According to transition-state theory on r²SCAN+rVV10, the reaction Mg-O-H* + TiCl4 → Mg-O-TiCl3* + HCl (next cycle's ligand exchange; following O-H* + MgCp2 → O-Mg(C5H5)* + CpH and then O-Mg(C5H5)* + H2O → O-Mg(OH)* + CpH; the grafted Mg is bonded to two O and one OH of the surface) on hydroxylated α-cristobalite SiO2(101) (single silanols, 4.9 OH/nm²) (1.63 nm² surface cell) (remark: this method missed its lab check on barriers; other bonds change too; the products lie above the transition state; the reference surface relaxed to a lower form; the starting fragment isn't quite the equation's) has a log10 of the rate constant of crossing the barrier in s⁻¹ (from the adsorbed state, 100 °C) of 3.1, a log10 of the rate constant of crossing the barrier in s⁻¹ (from the adsorbed state, 200 °C) of 5.2, a log10 of the rate constant of crossing the barrier in s⁻¹ (from the adsorbed state, 300 °C) of 6.5 and a log10 of the rate constant of crossing the barrier in s⁻¹ (from the adsorbed state, 400 °C) of 7.4.
At the transition-state theory on HSE06-D3(BJ)//r²SCAN+rVV10 level, the etch step (*N)2Si(OH)2 + H3PO4(g) → (*N)Si(OH)2(OPO(OH)2)···*NH (H3PO4 adding across the Si-N back bond; once the site has reacted with 1 H2O; the site also has a dative bond to *NH2) on NH2/NH-terminated β-Si3N4(0001) (6.0 and 6.0 nm⁻², respectively) (surface unit cell of 1.50 nm²) (remark: r2SCAN+rVV10 missed its lab check on barriers; a higher saddle may lie on the way) shows a log10 of the rate constant of crossing the barrier in s⁻¹ (from the adsorbed state, 25 °C) of -0.8, a log10 of the rate constant of crossing the barrier in s⁻¹ (from the adsorbed state, 250 °C) of 5.4 and a log10 of the rate constant of crossing the barrier in s⁻¹ (from the adsorbed state, 600 °C) of 8.8.
At the transition-state theory on HSE06-D3(BJ)//r²SCAN+rVV10 level, the reaction Si-H* + Ta(NMe2)5 → Si-NMe2* + TaH(NMe2)4 (ligand's swap with surface hydrogen) on Si(100)-(2×1), with one H on each dimer atom (1.18 nm² cell) (remark: not checked against measurements) shows a log10 of the rate constant of crossing the barrier in s⁻¹ (from the adsorbed state, 100 °C) of -5.8, a log10 of the rate constant of crossing the barrier in s⁻¹ (from the adsorbed state, 200 °C) of -2.1, a log10 of the rate constant of crossing the barrier in s⁻¹ (from the adsorbed state, 300 °C) of 0.3 and a log10 of the rate constant of crossing the barrier in s⁻¹ (from the adsorbed state, 400 °C) of 2.0.
According to transition-state theory on ωB97M-V//r²SCAN+rVV10, the reaction O-H* + SiCl4 → O-SiCl3* + HCl (first ligand exchange) on Ge(100)-(2×1):OH,H with one OH and one H per dimer and the OH groups aligned along one side of the row (surface cell area 1.28 nm²) (remark: r2SCAN+rVV10 missed its lab check on barriers) has a log10 of the rate constant of crossing the barrier in s⁻¹ (from the adsorbed state, 300 °C) of 10.3 and a log10 of the rate constant of crossing the barrier in s⁻¹ (from the adsorbed state, 400 °C) of 10.7.
According to transition-state theory on r²SCAN+rVV10, the reaction O-H* + AlCl3 → O-AlCl2* + HCl (first ligand exchange) on β-Ga2O3(010), hydroxylated, terminal OH 5.8 nm⁻², bridging OH 5.8 nm⁻² (surface cell area 1.37 nm²) (remark: this method missed its lab check on barriers; a lower path may exist; the products lie above the transition state; the saddle may be that of another motion) has a log10 of the rate constant of crossing the barrier in s⁻¹ (from an intermediate, 100 °C) of -0.8, a log10 of the rate constant of crossing the barrier in s⁻¹ (from an intermediate, 200 °C) of 2.3, a log10 of the rate constant of crossing the barrier in s⁻¹ (from an intermediate, 300 °C) of 4.4 and a log10 of the rate constant of crossing the barrier in s⁻¹ (from an intermediate, 400 °C) of 5.8.
At the transition-state theory on RPBE//r²SCAN+rVV10 level, the etch step *Ga + *OH + HF(g) + NH3(g) → *Ga-F + H2O(g) + NH3(g) (HF turning OH into H2O, with NH3 as the proton's relay) on GaAs(110):OH,H (one OH per top Ga, one H per top As) (surface unit cell of 1.35 nm²) (remark: not checked against measurements; a lower path may exist; the surface is metastable, as it has a lower form) shows a log10 of the rate constant of crossing the barrier in s⁻¹ (from the adsorbed state, 25 °C) of 4.1, a log10 of the rate constant of crossing the barrier in s⁻¹ (from the adsorbed state, 250 °C) of 7.4 and a log10 of the rate constant of crossing the barrier in s⁻¹ (from the adsorbed state, 600 °C) of 9.2.
At the transition-state theory on HSE06-D3(BJ)//r²SCAN+rVV10 level, the reaction WF5* → WF4* + F* (further dissociation; following WF6 → WF5* + F*; the grafted W is bonded to one O of the surface) on wurtzite-structured ZnO(10-10) with no adsorbates (surface cell area 1.34 nm²) (remark: not checked against measurements) shows a log10 of the rate constant of crossing the barrier in s⁻¹ (from an intermediate, 100 °C) of 7.0, a log10 of the rate constant of crossing the barrier in s⁻¹ (from an intermediate, 200 °C) of 8.4, a log10 of the rate constant of crossing the barrier in s⁻¹ (from an intermediate, 300 °C) of 9.3 and a log10 of the rate constant of crossing the barrier in s⁻¹ (from an intermediate, 400 °C) of 9.9.
According to transition-state theory on RPBE//r²SCAN+rVV10, the ligand transfer F* + BBr3 → Br* + BFBr2, which hands Br to a top Zn atom (originally bonded to 5 F) on ZnF2(110) surface (surface unit cell of 1.65 nm²) (remark: r2SCAN+rVV10 missed its lab check on barriers; a higher saddle may lie on the way; a lower path may exist) has a log10 of the rate constant of crossing the barrier in s⁻¹ (from the adsorbed state, 150 °C) of 10.0 and a log10 of the rate constant of crossing the barrier in s⁻¹ (from the adsorbed state, 250 °C) of 10.7.
According to transition-state theory on r²SCAN+rVV10, the etch step (*Ge)GeCl3 + *Ge-Cl → *Ge + *Ge + GeCl4(g) (GeCl4 leaving, with a neighbour's Cl; once the site has reacted with 2 Cl2) on 2×1-reconstructed Si0.5Ge0.5(100) surface, one Cl per dimer atom (starting bonds around one Ge of the site, in Å: r(Ge–Cl) = 2.17, 2.17 and 2.18, r(Ge–Ge) = 2.57, lateral cell area 1.22 nm²) (remark: this method missed its lab check on barriers; a lower path may exist; includes the strain of a crowded layer; one random arrangement of the alloy) has a log10 of the rate constant of crossing the barrier in s⁻¹ (from an intermediate, 25 °C) of 3.3, a log10 of the rate constant of crossing the barrier in s⁻¹ (from an intermediate, 250 °C) of 7.4 and a log10 of the rate constant of crossing the barrier in s⁻¹ (from an intermediate, 600 °C) of 9.5.
At the transition-state theory on HSE06-D3(BJ)//r²SCAN+rVV10 level, the reaction O-H* + Si2Cl6 → O-Si(SiCl3)Cl2* + HCl (first ligand exchange; SiCl3 = trichlorosilyl) on hydroxylated rutile SnO2(110) with 4.7 terminal OH and 4.7 bridging OH per nm² (surface cell area 1.29 nm²) (remark: r2SCAN+rVV10 missed its lab check on barriers; a barrierless path may exist; sensitive to the slab's thickness) shows a log10 of the rate constant of crossing the barrier in s⁻¹ (from the adsorbed state, 300 °C) of 8.8 and a log10 of the rate constant of crossing the barrier in s⁻¹ (from the adsorbed state, 400 °C) of 9.2.
According to transition-state theory on rev-vdW-DF2//r²SCAN+rVV10, the reaction Cl* + H* → HCl(g) (recombinative desorption) at neighbouring atoms of two dimers in one row (Si-Cl and Si-H) on otherwise H-covered Si0.25Ge0.75(001)-2×1 (2.51 nm² cell) (remark: r2SCAN+rVV10 missed its lab check on barriers; a lower path may exist; one random arrangement of the alloy; the products lie above the transition state) has a log10 of the rate constant of crossing the barrier in s⁻¹ (300 °C) of -9.8, a log10 of the rate constant of crossing the barrier in s⁻¹ (400 °C) of -6.3 and a log10 of the rate constant of crossing the barrier in s⁻¹ (500 °C) of -3.7.
At the transition-state theory on r²SCAN+rVV10 level, the reaction O-H* + Ti(OEt)4 → O-Ti(OEt)3* + EtOH (first ligand exchange) on hydroxylated α-Al2O3(0001) surface with 15.3 nm⁻² of bridging OH (1.37 nm² surface cell) (remark: this method missed its lab check on barriers; the products lie above the transition state) shows a log10 of the rate constant of crossing the barrier in s⁻¹ (from the adsorbed state, 100 °C) of 8.7, a log10 of the rate constant of crossing the barrier in s⁻¹ (from the adsorbed state, 200 °C) of 9.5, a log10 of the rate constant of crossing the barrier in s⁻¹ (from the adsorbed state, 300 °C) of 10.1 and a log10 of the rate constant of crossing the barrier in s⁻¹ (from the adsorbed state, 400 °C) of 10.5.
According to transition-state theory on rev-vdW-DF2//r²SCAN+rVV10, the reaction Ga(C2H5)3(g) + H* → Ga(C2H5)2* + C2H6(g) (exchange with a surface group; the molecule's C atom bonds to the surface group's H atom, and the rest of the molecule stays on the surface) at a surface P atom on GaP(001) 2×2 surface under H coverage (1.18 nm² periodic cell with one H atom on every dimer) (remark: not checked against measurements) has a log10 of the rate constant of crossing the barrier in s⁻¹ (from the adsorbed state, 400 °C) of 7.0, a log10 of the rate constant of crossing the barrier in s⁻¹ (from the adsorbed state, 550 °C) of 8.0 and a log10 of the rate constant of crossing the barrier in s⁻¹ (from the adsorbed state, 700 °C) of 8.8.
According to transition-state theory on rev-vdW-DF2//r²SCAN+rVV10, the reaction NH2* → NH* + H* (ligand's decomposition on a metal; following NH3 → NH2* + H) on pristine Pt(111) surface (surface cell area 1.07 nm²) (remark: not checked against measurements; its electronic state is in doubt) has a log10 of the rate constant of crossing the barrier in s⁻¹ (100 °C) of -1.2, a log10 of the rate constant of crossing the barrier in s⁻¹ (200 °C) of 1.9, a log10 of the rate constant of crossing the barrier in s⁻¹ (300 °C) of 3.8 and a log10 of the rate constant of crossing the barrier in s⁻¹ (400 °C) of 5.2.
At the transition-state theory on r²SCAN+rVV10 level, the reaction CH3* + H* → CH4(g) (recombinative desorption) at an adatom and the nearest rest atom (N-CH3 and In-H) on (0001)-oriented InN with a surface that is 2×2 reconstructed with N adatoms and otherwise covered by adsorbed hydrogen (surface cell area 1.30 nm²) (remark: this method missed its lab check on barriers; a lower path may exist) shows a log10 of the rate constant of crossing the barrier in s⁻¹ (400 °C) of -15.2, a log10 of the rate constant of crossing the barrier in s⁻¹ (550 °C) of -9.9 and a log10 of the rate constant of crossing the barrier in s⁻¹ (700 °C) of -6.2.
At the transition-state theory on HSE06-D3(BJ)//r²SCAN+rVV10 level, the etch step SOCl2(g) → Cl (on 1 Hf) + SOCl (on 1 Hf and 1 O), with the surface's O-Hf formed, and Hf-O parted (SOCl2 breaking its S-Cl bond) on bare amorphous HfO2 (1.19 nm² cell) (remark: not checked against measurements; one patch of a glass that a learned potential made) shows a log10 of the rate constant of crossing the barrier in s⁻¹ (from the adsorbed state, 25 °C) of 5.5, a log10 of the rate constant of crossing the barrier in s⁻¹ (from the adsorbed state, 250 °C) of 8.3 and a log10 of the rate constant of crossing the barrier in s⁻¹ (from the adsorbed state, 600 °C) of 9.8.
At the transition-state theory on RPBE//r²SCAN+rVV10 level, the reaction O2 → O* + O* (dissociative adsorption) on pristine Ir(111) surface (surface cell area 1.02 nm²) (remark: r2SCAN+rVV10 missed its lab check on barriers) shows a log10 of the rate constant of crossing the barrier in s⁻¹ (from the adsorbed state, 100 °C) of 10.6, a log10 of the rate constant of crossing the barrier in s⁻¹ (from the adsorbed state, 200 °C) of 11.1, a log10 of the rate constant of crossing the barrier in s⁻¹ (from the adsorbed state, 300 °C) of 11.5 and a log10 of the rate constant of crossing the barrier in s⁻¹ (from the adsorbed state, 400 °C) of 11.7.
At the transition-state theory on r²SCAN+rVV10 level, the reaction O-TiCl3* + H2O → O-TiCl2(OH)* + HCl (co-reactant's ligand exchange; following O-H* + TiCl4 → O-TiCl3* + HCl; the grafted Ti is bonded to two O and one OH of the surface) on a-Ta2O5 (4.7 OH/nm²) (1.27 nm² surface cell) (remark: this method missed its lab check on barriers; a higher saddle may lie on the way; one patch of a glass that a learned potential made; the barrier may be largely the molecule's release from another site; the products lie above the transition state) shows a log10 of the rate constant of crossing the barrier in s⁻¹ (from the adsorbed state, 400 °C) of 4.9.
At the transition-state theory on rev-vdW-DF2//r²SCAN+rVV10 level, the reaction Cl* + H* → HCl(g) (recombinative desorption) at neighbouring atoms of two dimers in one row (Ge-Cl and Ge-H) on otherwise clean Ge0.875Sn0.125(001)-2×1, strained to the lattice of Ge (−1.9%) (2.56 nm² cell) (remark: r2SCAN+rVV10 missed its lab check on barriers; a state with two lone dangling bonds may have a lower, spin-polarized form; one random arrangement of the alloy; the products lie above the transition state; the saddle may be that of another motion) shows a log10 of the rate constant of crossing the barrier in s⁻¹ (300 °C) of 3.5, a log10 of the rate constant of crossing the barrier in s⁻¹ (400 °C) of 5.1 and a log10 of the rate constant of crossing the barrier in s⁻¹ (500 °C) of 6.3.
At the transition-state theory on rev-vdW-DF2//r²SCAN+rVV10 level, the reaction Ga(C2H5)2* → GaC2H5* + H* + C2H4(g) (β-hydride elimination; the group's β H atom goes to a surface In atom that is bonded to its site) at two bonded surface atoms (In-H and P-Ga(C2H5)2) on otherwise clean InP(110) surface (surface cell area 1.47 nm²) (remark: not checked against measurements; the products lie above the transition state) shows a log10 of the rate constant of crossing the barrier in s⁻¹ (from the start of the path, 400 °C) of 1.5, a log10 of the rate constant of crossing the barrier in s⁻¹ (from the start of the path, 550 °C) of 3.6 and a log10 of the rate constant of crossing the barrier in s⁻¹ (from the start of the path, 700 °C) of 5.1.
At the transition-state theory on rev-vdW-DF2//r²SCAN+rVV10 level, the reaction H* + H* → H2(g) (recombinative desorption) at two bonded surface atoms (Ga-H and As-H) on otherwise clean In0.5Ga0.5As(110) surface (surface cell area 1.46 nm²) (remark: r2SCAN+rVV10 missed its lab check on barriers; a higher saddle may lie on the way; one random arrangement of the alloy) shows a log10 of the rate constant of crossing the barrier in s⁻¹ (400 °C) of 4.5, a log10 of the rate constant of crossing the barrier in s⁻¹ (550 °C) of 6.1 and a log10 of the rate constant of crossing the barrier in s⁻¹ (700 °C) of 7.2.
According to transition-state theory on r²SCAN+rVV10, the reaction F* + H* → HF(g) (recombinative desorption) at the two atoms of one dimer (Ge-F and Sn-H) on Ge(001)-(2×1):H surface, apart from the reacting sites (surface cell area 2.56 nm²) (remark: this method missed its lab check on barriers) has a log10 of the rate constant of crossing the barrier in s⁻¹ (300 °C) of -1.2, a log10 of the rate constant of crossing the barrier in s⁻¹ (400 °C) of 0.9 and a log10 of the rate constant of crossing the barrier in s⁻¹ (500 °C) of 2.5.
At the transition-state theory on r²SCAN+rVV10 level, the reaction O-H* + AlMe2(OiPr) → O-AlMe(OiPr)* + CH4 (first ligand exchange) on hydroxylated anatase TiO2(001), with 4.7 terminal OH per nm² (1.28 nm² cell) (remark: this method missed its lab check on barriers; a barrierless path may exist) shows a log10 of the rate constant of crossing the barrier in s⁻¹ (from the adsorbed state, 100 °C) of 4.0, a log10 of the rate constant of crossing the barrier in s⁻¹ (from the adsorbed state, 200 °C) of 5.8, a log10 of the rate constant of crossing the barrier in s⁻¹ (from the adsorbed state, 300 °C) of 7.0 and a log10 of the rate constant of crossing the barrier in s⁻¹ (from the adsorbed state, 400 °C) of 7.8.
At the transition-state theory on HSE06-D3(BJ)//r²SCAN+rVV10 level, the ligand transfer F* + Al(CH3)3 → CH3* + AlF(CH3)2, which hands CH3 to a top Hf atom (originally bonded to 6 F) on a-HfOF2 (surface unit cell of 1.39 nm²) (remark: r2SCAN+rVV10 missed its lab check on barriers; a higher saddle may lie on the way; one site of one small amorphous model; the barrier may be largely the molecule's release from another site; the products lie above the transition state) shows a log10 of the rate constant of crossing the barrier in s⁻¹ (from the adsorbed state, 150 °C) of 5.3, a log10 of the rate constant of crossing the barrier in s⁻¹ (from the adsorbed state, 250 °C) of 6.7 and a log10 of the rate constant of crossing the barrier in s⁻¹ (from the adsorbed state, 350 °C) of 7.6.